First-principles data

Au₂SnBi₂ [P2₁/m]
functional: TM
remark: doubtful: it includes the strain energy of another functional's geometry
E_form: 0.00 eV/atom

In4Al2B2Sb5As3 [Imm2]
functional: MACE-MPA-0 (machine-learned potential)
bulk modulus B: 51 GPa

Sc₃Ni₄Ge₂Si₂ [Immm], neutral Si_Ge, 33-atom cell, from the pure elements
functional: r2SCAN
defect formation enthalpy ΔHf: -0.03 eV

Ba₃Pd₃Cu, film, in (001) orientation,, about 15 Å thick (on the ordered crystal's own axes), with Au for the outermost Pd
functional: PBEsol
workfunction: 2.45 eV

ScAgZn2 [Fm-3m]
functional: HSE06
electronic density of states near the Fermi level (within about 0.4 eV): 0.300 states/eV per atom

(001) CrAl₈ surface [I4/mmm], 5.9 Å film
functional: r2SCAN+rVV10
net magnetic moment μ: 0.43 μB per atom

LaCu₂P₂, film, in (101̄1) orientation,, about 12 Å thick (on the ordered crystal's own axes), with Zr for the outermost La
functional: r2SCAN
electronic density of states near the Fermi level (within about 0.2 eV): 0.443 states/eV per atom

(112̄0) Y₂CS surface [P6₃/mmc], 9.2 Å film
functional: HSE06
specific surface energy: 1.61 J m-2